Simulation summary

ordered In0.25Ga0.75P (space group P3m1), -2.4% biaxial strain in the (10-10) plane by DFT-PBEsol -> average volume per atom 20.7 Å³/atom
ordered Sc0.5Al0.5N (space group P3m1), -1.5% uniaxial strain along [11-20] by OFR2 -> average volume per atom 12.3 Å³/atom
Ca3BiBrCl2 (space group P4/mmm) by rVV10 -> average volume per atom 31.7 Å³/atom
YPdP (space group P63/mmc) by DFT-PBEsol -> average volume per atom 18.3 Å³/atom
Rh2CoAl3 (space group P4/mmm) by MS0 -> average volume per atom 12.6 Å³/atom
Sn6Se2Te3S (space group C2) by r²SCAN+SOC (remark: doubtful: the cells may differ in a second way, such as a distortion that only some of them made, so their differences needn't come from the stated change) -> average volume per atom 30.2 Å³/atom
ScZr3O (space group Pm-3m) by SOGGA11 -> average volume per atom 18.8 Å³/atom
HfNbPd (space group P4/nmm) by DFT-PBEsol -> average volume per atom 17.6 Å³/atom